Calculated properties

At the r2SCAN+rVV10 level, one Al atom on free-standing monolayer 1H-MoS2 with one S vacancy in the upper face (where it lands from above) (remark: this method missed its lab check) shows a z coordinate relative to the sheet's mid-plane of 2.03 Å.
According to rev-vdW-DF2, an adlayer of EtCp on Co/Si-terminated CoSi(100) (1.56 nm² cell) has a Φ(θ = 2.6 nm⁻²) of 4.00 eV, a mean Bader partial charge summed over each adsorbate, at 2.6 adsorbates per square nanometer of -0.63 e, a Φ(θ = 3.8 nm⁻²) of 3.93 eV and a mean Bader partial charge summed over each adsorbate, at 3.8 adsorbates per square nanometer of -0.55 e.
According to HSE06 on r2SCAN geometries (VASP), interstitial H at the (5,3) triple Shockley stacking fault on the (0001) plane of hexagonal SiC (silicon carbide) in P6₃mc, #186 (4H polytype, Zhdanov numbers counted towards the Si face, charge +1) (remark: not checked against measurements; a relaxation didn't converge; uncertain by about 0.01 eV from the potential step across the fault) has a ΔE_seg (most stable site in or adjacent to the polar fault vs. the side where the guest is lower in energy, < 0 if bound) of 0.075 eV.
At the harmonic transition-state theory on RPBE//rev-vdW-DF2 level, the elementary step RuH₂(PF₃)₂* → RuH₂(PF₃)* + PF₃* over the Al termination of RuAl(100) covered by an additional 7.4 Al atoms per nm² (1.07 nm² cell) shows a log10 of the forward rate constant in s⁻¹ at 200 °C of 3.1, a log10 of the forward rate constant in s⁻¹ at 300 °C of 4.9, a log10 of the forward rate constant in s⁻¹ at 400 °C of 6.1 and a log10 of the reverse rate coefficient in s⁻¹ per surface site at 300 °C, for unit coverages of the reacting species of 5.0.
At the optB88-vdW//r2SCAN+rVV10 level, (diethylamino)trimethylsilane adsorbed on a-SiO₂ slab with 4.1 surface OH per nm² (1.45 nm² cell) (remark: not checked against measurements; one patch of a glass that a learned potential made; the slab has a lower form) shows a molecular adsorption energy, E(surface + molecule) − E(surface) − E(molecule) of -1.25 eV.
According to ωB97M-V/SMD//B3LYP-D4, HF-mediated Si–O bond scission in the SiO₂ model cluster Si(OH)₂F-OSiH₃ in water (no further explicit waters, etchant at 1 mol/L, associative path) (remark: this method missed its lab check) has a Gibbs free energy of association of the separated reactants into the reactant complex at 25 °C of 11.3 kJ mol⁻¹, a relative Gibbs energy of TS1 (Si-F bond forming and H transfer, 25 °C, separated reactants taken as zero) of 90.8 kJ mol⁻¹, a free energy of intermediate 1 (adduct) at 25 °C with respect to the separated reactants of 2.2 kJ mol⁻¹, a ΔG‡(TS2, H transfer) measured from the separated reactants at 25 °C of 94.5 kJ mol⁻¹, a Gibbs free energy of the second intermediate (adduct) relative to the separated reactants at 25 °C of 21.5 kJ mol⁻¹ and a Gibbs free energy of the product complex relative to the separated reactants at 25 °C of -0.8 kJ mol⁻¹.
At the r2SCAN level, an O atom (bonded to 1 In, 1 Ga and 2 Zn at 1.87 to 2.21 Å) in InGaZnO₄ (amorphous, low density, 5.53 g/cm³) (defect-free, quenched sample 4) (remark: such values missed their lab check; a learned potential made the glass) shows a ¹⁷O quadrupolar coupling constant C_Q of -1.99 MHz and an asymmetry ηQ of the quadrupole coupling tensor of 0.73.
At the PBEsol on r2SCAN+rVV10 geometries level, a freestanding (101̄0)-oriented film of wurtzite ZnO (P63mc, 6 cation layers thick) (at +2% biaxial strain, bare) (remark: not checked against measurements) shows a surface formation energy (mean of both faces, relative to the equally strained crystal) of 0.9 J/m2, an energy relative to the bulk wurtzite (P63mc) phase without strain of 174.6 meV per cation, an energy of the equally strained crystal that it was cut from relative to the bulk wurtzite (P63mc) phase without strain of 9.0 meV per cation and an absolute difference in E_vac between the top and bottom surfaces of 0.01 eV.
According to r2SCAN with spin–orbit coupling + Boltzmann transport with a constant mean free path, BaNi2Ge2 in I4/mmm (r2SCAN structure) (remark: the same calculation in r2SCAN missed its lab check; so anisotropic that a polycrystal's value can lie far from the mean) has a single-band carrier concentration at 295 K from the absolute value of the mean RH of 4.81 ×10²² cm⁻³ and a Hall mobility per nanometre of carrier mean free path (T = 295 K) of 0.947 cm² V⁻¹ s⁻¹.
According to r2SCAN, a Ga atom (bonded to 4 O at 1.82 to 1.85 Å) in amorphous Ga-Zn mixed oxide with a molar Ga-to-Zn ratio of 5:1 (defect-free, quenched sample 1) (remark: such values missed their lab check; a learned potential made the glass) has a ⁷¹Ga QCC (C_Q) of 17.1 MHz and an asymmetry ηQ of the quadrupole coupling tensor of 0.17.
According to RPBE, the Ca adatom on the Al-terminated (101) surface of I4/mmm Al₄Ca (ideal cut, lowest-energy termination) (remark: not checked against measurements; this ideal face wouldn't be stable in equilibrium) has an effective energy of formation at 300 °C with respect to the bulk stoichiometric crystal of -0.28 eV.
According to TASK on r2SCAN geometries, P-4m2 Si₃Ge with 2.08% of the Si atoms replaced by P (7.5×10²⁰ cm⁻³) (ordered alloy, periodic array of neutral dopants, site beside 4 Si, at the undoped r2SCAN lattice, site symmetry -42m, no spin-orbit coupling) (remark: not checked against measurements; another form is close in energy, and other methods may prefer it; the sampled k-points may miss some valleys) has a Fermi level position with respect to the conduction band edge (EF − Ec) of 0.424 eV.